First-principles data

orthorhombic ordered Ga0.5Al0.5Sb (Pmm2, #25); PBEsol; calculated smallest direct gap 0.619 eV